Within SevenNet-l3i5 (machine-learned potential), V$_{2}$CO (R$\bar{3}$m) is found to have a V/N of 10.0 Å³/atom.